Calculated properties

the gas-phase reaction BH3(OMe2) → BH3 + Me2O; ωB97M-V//PBE0-D3(BJ) (remark: this method missed its lab check); bond-breaking enthalpy at 298 K: 81.5 kJ/mol; reaction Gibbs free energy at 298 K and 1 bar: 39 kJ/mol; reaction Gibbs free energy at 500 K and 1 bar: 10 kJ/mol; reaction Gibbs free energy at 700 K and 1 bar: -18 kJ/mol
gas-phase reaction Ag(hfac)(PF3) → Ag(hfac) + PF3, hfac: hexafluoroacetylacetonato; CCSD(T)//PBE0-D3(BJ) (remark: not checked against measurements); bond-breaking enthalpy at 298 K: 101.9 kJ/mol
the gas-phase reaction MoF4Cl → MoF4 + Cl; r2SCAN-D4//PBE0-D3(BJ); bond-breaking enthalpy at 298 K: 296.5 kJ/mol
gas-phase reaction Zr(NMe2)3(dmae) → Zr(NMe2)3 + dmae, dmae: 2-dimethylaminoethoxo; ωB97M(2)//PBE0-D3(BJ) (remark: not checked against measurements); bond-breaking enthalpy at 298 K: 522.3 kJ/mol
gas-phase reaction WCl5(OMe) → WCl5 + OMe; CCSD(T)//PBE0-D3(BJ) (remark: not checked against measurements; spin-orbit coupling is treated only roughly); bond-breaking enthalpy at 298 K: 276.4 kJ/mol
gas-phase reaction SiCl3(hfac) → SiCl3 + hfac, hfac: hexafluoroacetylacetonato; ωB97M-V//PBE0-D3(BJ) (remark: not checked against measurements); bond-breaking enthalpy at 298 K: 415.8 kJ/mol; reaction Gibbs free energy at 298 K and 1 bar: 354 kJ/mol; reaction Gibbs free energy at 500 K and 1 bar: 310 kJ/mol; reaction Gibbs free energy at 700 K and 1 bar: 266 kJ/mol
gas-phase reaction Mo(CO)5(OH2) → Mo(CO)5 + H2O; CCSD(T)//PBE0-D3(BJ); bond-breaking enthalpy at 298 K: 76.6 kJ/mol
the gas-phase reaction In(mmp)3 → In(mmp)2 + mmp, mmp: 1-methoxy-2-methyl-2-propoxo; PBE0-D3(BJ) (remark: not checked against measurements); bond-breaking enthalpy at 298 K: 335.2 kJ/mol; reaction entropy at 298 K and 1 bar: 229 J/(mol K)